Simulation summary

With r²SCAN with HSE06 band edges, we obtain for the point defect V_Ga in GaS5ScSr2 [Cmc21] a zero phonon line (hole capture at charge 0) of 1.57 eV, a relaxation energy (hole capture at charge 0) of 1.38 eV, a mean phonon energy (hole capture at charge 0) of 13 meV, a lower bound on the Huang Rhys factor (hole capture at charge 0) of 102.1 and a classical barrier to nonradiative capture (hole capture at charge 0) of 0.01 eV.
With r2SCAN, we obtain for a (110) slab of Mo6O24Rb8Zr [C2/m] (top layer O, then Rb and 2 O, from the bulk band edges) an ionization potential of 6.9 eV.
Calculations on the (101) surface of stannite Cu2ZnSiTe4 [I-42m] (ending in half a plane of Zn over Te, from the bulk band edges) with HSE06 yield an electron affinity of 4.2 eV.
Calculations on a (100) slab of α-LaS2 (top layer S, then La, from the bulk band edges) with HSE06 yield an electron affinity of 4.7 eV.
Calculations on P3V5 [P63/mcm] with r2SCAN yield a volume of 12 Å³ per atom.
With r2SCAN, we obtain for a (010) slab of marcasite-type P2Ru (top layer P, then Ru) a surface energy of 1.7 J/m².
With r2SCAN, we obtain for a (011) slab of Ba2GaO5Sc [Imma] (top layer half a plane of Sc, then O) a surface energy of 1.1 J/m².
With r2SCAN, we obtain for a (110) slab of C2CoLa [Cc] (top layer La, then Co) a work function of 2.0 eV.
Calculations on the point defect V_Ge in gamma-Ge3N4 [Fd-3m] (16d: 0.5, 0.5, 0.5) with HSE06 yield a transition level above valence band (+4/+3) of 0.47 eV, a transition level below conduction band (+4/+3) of 2.97 eV, a transition level above valence band (+3/+2) of 0.91 eV, a transition level below conduction band (+3/+2) of 2.53 eV, a transition level above valence band (+2/+1) of 1.10 eV and a transition level below conduction band (+2/+1) of 2.34 eV.
With r2SCAN, we obtain for a (10-10) slab of Ga5IrSc3 [P-62m] (top layer Sc, then Ga) a tensile surface stress averaged over directions of 1.3 N/m.
With r2SCAN, we obtain for a random substitutional alloy of Gd0.25Y0.75NbO4 [C2/c] a mixing energy of 0.5 meV/atom, an interaction parameter of 0.017 eV per shared site, a density of 5.86 g/cm³ and a volume above Vegard's law of 0.0 %.
With r²SCAN+U, we obtain for a (111) slab of Cr2O4Si [Fddd] (top layer Cr, then O, from the bulk band edges) an electron affinity of 2.2 eV.